* ordered Mg₀.₁₂₅Cd₀.₅Zn₀.₃₇₅S in Pm, neutral missing S atom (VS) (site 5 of 8), calculated in a cell of 32 atoms: HSE theoretical largest energy gap near the Fermi level 2.255 eV, theoretical highest occupied to lowest unoccupied eigenvalue gap 2.255 eV
* MgVO2 in I41/amd, Sr substituting for Mg, 1 in 8: HSE theoretical largest energy gap near the Fermi level 2.015 eV, theoretical highest occupied to lowest unoccupied eigenvalue gap 2.015 eV, cell spin magnetic moment 0.001 Bohr magnetons, maximum atom-resolved spin moment 2.595 Bohr magnetons